Simulation summary

r2SCAN gives substitutional O on the Sb site at the Al-core 30° Shockley partial in aluminium antimonide (AlSb) in F-43m (Burgers vector 1/6⟨112⟩, line along ⟨110⟩, glide plane (111), core structure: glide set, with its core atoms paired along the line, one defect per 17.5 Å of line) a distance from O to its nearest atom (in the bulk, charge -1) of 1.87 Å and a Löwdin charge of O (in the bulk, charge -1) of -0.82 e.